First-principles data

At the HSE06 ΔSCF on r2SCAN+rVV10 geometries level, a surface Hf atom (bonded to 4 F and 4 O; 2.2 Å below the adsorbate-free surface's top heavy atom) beside intact adsorbed ZnEt2 on monoclinic HfO2(-111) fluorinated to 18.3 F atoms/nm² (coverage = 0.76/nm2) (remark: its lab check passed, but had no case like this; the surface is metastable, as it has a lower form; its calibration, in a metal, may not carry over; a bond of the surface opens; less sure, as electrons probably drifted into a level that the hole pulls down; less sure for a transition metal in a compound) shows a Hf 4f7/2 BE (vs. E_vac of the adsorbate-free surface, one-point calibration to experiment) of 24.90 eV.